Q: What does r2SCAN+rVV10 give for monoclinic Cl5 Ge1 Rb1 Sn1 (C2/c)?
A: The enthalpy of formation is -1.34 eV per atom.

Task: estimate the r2SCAN result for Li4CrNbTe2O12 (P1).
Answer: enthalpy of formation -1.98 eV per atom

Task: estimate the r2SCAN+rVV10 result for hexagonal Cl1 In1 K6 S4 (P6$_3$mc).
Answer: enthalpy of formation -1.49 eV per atom

Q: What does r2SCAN give for tetragonal Au1 La1 Pt2 Si1 (P4/nmm)?
A: The enthalpy of formation is -1.06 eV per atom.

Q: What does r2SCAN+rVV10 give for monoclinic Bi10 Ca2 O17 (Cm)?
A: The enthalpy of formation is -1.53 eV per atom.

Task: estimate the r2SCAN result for orthorhombic Co1 Ni6 V1 (Amm2).
Answer: enthalpy of formation -0.07 eV per atom

Q: What does r2SCAN give for monoclinic Ni2 Pt2 W1 (C2/m)?
A: The enthalpy of formation is -0.21 eV per atom.

Task: estimate the r2SCAN result for epsilon-Cu3Sn (Cmcm).
Answer: enthalpy of formation 0.03 eV per atom
When Cu3Sn (phase not stated) is measured, the formation enthalpy is -30.1 kJ/mol.

Q: What does r2SCAN give for orthorhombic Au3 Sc1 Zr2 (Cmmm)?
A: The enthalpy of formation is -0.63 eV per atom.

Task: estimate the r2SCAN result for tetragonal Fe1 Ta1 Zr2 (P4mm).
Answer: enthalpy of formation 0.03 eV per atom

Q: What does r2SCAN give for Ca2Ni3PtSb4 (P-4m2)?
A: The enthalpy of formation is -0.59 eV per atom.

Q: What does r2SCAN+U give for orthorhombic Bi2 Co1 O8 Sb1 (Cmmm)?
A: The enthalpy of formation is -1.27 eV per atom.

Task: estimate the r2SCAN result for SrScPt2Cu (I-4m2).
Answer: enthalpy of formation -0.83 eV per atom

Task: estimate the r2SCAN+rVV10 result for triclinic H5 N1 O10 P3 Sm1 (P$\bar{1}$).
Answer: enthalpy of formation -2.10 eV per atom

Q: What does r2SCAN give for orthorhombic Cu1 In2 Pd5 (Pbam)?
A: The enthalpy of formation is -0.47 eV per atom.

Task: estimate the r2SCAN result for tetragonal Co1 Ge4 La2 Pt3 (P$\bar{4}$m2).
Answer: enthalpy of formation -0.93 eV per atom

Q: What does r2SCAN give for orthorhombic Ca1 H4 Sr1 (Pnma)?
A: The enthalpy of formation is -0.65 eV per atom.

Q: What does r2SCAN give for monoclinic Eu5 O12 Ru2 (C2/m)?
A: The enthalpy of formation is -2.54 eV per atom.

Task: estimate the r2SCAN+rVV10 result for cubic K$_3$Bi.
Answer: enthalpy of formation -0.51 eV per atom
In the lab, K3Bi (P63/mmc) shows a formation enthalpy of -0.5866 eV/atom.

Task: estimate the r2SCAN result for orthorhombic Ge2 Pd5 Y1 (Immm).
Answer: enthalpy of formation -0.67 eV per atom

Task: estimate the r2SCAN result for Y2MgTiN (P4/mmm).
Answer: enthalpy of formation -0.79 eV per atom

Q: What does r2SCAN give for tetragonal Ni1 Pd9 Ta2 (P4/mmm)?
A: The enthalpy of formation is -0.35 eV per atom.

Task: estimate the r2SCAN+rVV10 result for monoclinic Ag1 K1 Se2 Te1 Zr1 (P2$_1$/m).
Answer: enthalpy of formation -1.19 eV per atom

Task: estimate the r2SCAN+rVV10 result for (H3O)Br·H2O (P21/c).
Answer: enthalpy of formation -0.93 eV per atom

Task: estimate the r2SCAN result for Li3Sr2C6O6N6F (P63/m).
Answer: enthalpy of formation -1.46 eV per atom

Q: What does r2SCAN+rVV10 give for triclinic C$_{15}$H$_{14}$O$_4$S (P$\bar{1}$)?
A: The enthalpy of formation is -0.21 eV per atom.

Q: What does r2SCAN+rVV10 give for orthorhombic Bi1 Ca3 P1 (Pmmn)?
A: The enthalpy of formation is -1.21 eV per atom.

Q: What does r2SCAN+rVV10 give for Ti2IrS6 (C2/m)?
A: The enthalpy of formation is -1.12 eV per atom.

Q: What does r2SCAN+rVV10 give for rhombohedral Sb1 Sc1 Te1 Y1 (R3m)?
A: The enthalpy of formation is -1.34 eV per atom.

Q: What does r2SCAN+rVV10 give for C30H24CuN6O10S2 (P-1)?
A: The enthalpy of formation is -0.19 eV per atom.

Task: estimate the r2SCAN result for cubic Fe1 Ir1 Rh6 (Fm$\bar{3}$m).
Answer: enthalpy of formation -0.08 eV per atom

Q: What does r2SCAN give for Sc2BiAs (P63/mmc)?
A: The enthalpy of formation is -1.21 eV per atom.